DFT results

tetragonal IrRhSrB₂ (I-4m2)
functional: DFT-r2SCAN
L*: 67
CIELAB red-green coordinate a*: 1
b* coordinate in CIELAB colour space: 2
C*: 2

monoclinic Au₃Cu₂Pd₈ (P2/m)
functional: DFT-r2SCAN
L*: 82
CIELAB red-green coordinate a*: 1
b* coordinate in CIELAB colour space: 4
C*: 4